Calculated properties

Compound; System; Functional; Remark; Result
Si(001)–SiO2 interface; "Si atom (bonded to 3 O at 1.63 to 1.66 Å and 1 Si at 2.42 Å; 1.4 Å from the defect's centre; 2.5 Å into the amorphous SiO2 from the interface) at an O vacancy (charge 0; 3.1 Å into the amorphous SiO2 from the interface) in a stack"; r2SCAN ΔSCF on HSE06 geometries; "atoms' shifts narrowly missed their lab check; one small model of the interface; the frozen core made Si's shifts 12% too large in test molecules; includes this model's interface dipole"; Si 2p core-level shift relative to the mean binding energy inside defect-free Si 3.48 eV
SiO2/4H-SiC structure with polar interfaces; "Si atom (bonded to 1 O at 1.66 Å and 4 C at 1.87 to 2.01 Å; bonded to the added C; 0.3 Å into the 4H-SiC from the interface at the C face (000-1) of 4H-SiC) at interstitial C (charge -1; spin moment 1 μB; 2.2 Å into the 4H-SiC from the interface at the C face (000-1) of 4H-SiC) in a stack"; r2SCAN ΔSCF on HSE06 geometries; "atoms' shifts narrowly missed their lab check; one small model of the interface; the mean of any spin-split line; the frozen core made Si's shifts 12% too large in test molecules"; Si 2p CLS vs. the same atom with the defect absent -0.13 eV